According to DFT-r2SCAN, TiTa3O8 (P2/m) has a calculated band gap of 0.00 eV.

At the DFT-r2SCAN level, MgTiAgTl (110) (F-43m) (film 9.6 angstroms in thickness) shows a work function of 4.16 eV.